Simulation summary

CdIn2GeAs4 [I-4] by rev-vdW-DF2 → density 5.42 g/cm³, energy above competing phases 17 meV/atom
CuZnS2 [R3m] by r2SCAN → density 4.39 g/cm³, energy above competing phases 29 meV/atom, cohesive energy 3.43 eV/atom, states at Fermi level 0.14 per eV per atom
Lu2Cu3FeO6 [C2/m] by r2SCAN+U → density 7.12 g/cm³, energy above competing phases 48 meV/atom
half-Heusler MgCuSn by PBEsol → density 5.89 g/cm³, energy above competing phases -38 meV/atom, states at Fermi level 0.33 per eV per atom